First-principles data

Formula  Symmetry  Method  Remark  Compression modulus [GPa]
tetragonal Pt<sub>2</sub>PdAl  #127  SevenNet-0 (machine-learned potential)  doubtful: it relaxed to a cell whose proportions differ from the given one's by over 8%  185
monoclinic Cu<sub>2</sub>HgSnS<sub>2</sub>Se<sub>2</sub>  #5  PBEsol  -  68
orthorhombic Ca<sub>2</sub>BiSb<sub>2</sub>  #71  r²SCAN  -  45
tetragonal ordered Pt<sub>3</sub>In<sub>0.5</sub>Al<sub>0.5</sub>  #123  PBEsol  -  239
tetragonal HfIn<sub>2</sub>Sn  #119  HSE06  -  83
tetragonal CaZr<sub>2</sub>Pt<sub>2</sub>  #139  PET-OMAD-S (machine-learned potential)  -  111
trigonal ZrV<sub>5</sub>N<sub>6</sub>  #164  PET-OMAD-S (machine-learned potential)  -  292
hexagonal PtAg<sub>3</sub>  #194  PET-OMAD-S (machine-learned potential)  -  142
Cu2B2STe3  C2  PBEsol  -  88
tetragonal TaPdZn<sub>2</sub>  #123  HSE06  -  154
orthorhombic AgAu  #51  PET-OMAD-S (machine-learned potential)  -  135
cubic WNi<sub>3</sub>  #221  MACE-MPA-0 (machine-learned potential)  -  212
rhombohedral CsCO<sub>3</sub>  #167  SevenNet-l3i5 (machine-learned potential)  -  13
rhombohedral BaPt<sub>2</sub>In  #166  PET-OMat-S (machine-learned potential)  -  48
cubic MgPtSn  #216  PBEsol+SOC  -  102
orthorhombic MoNiGa  #74  PET-OMat-S (machine-learned potential)  -  200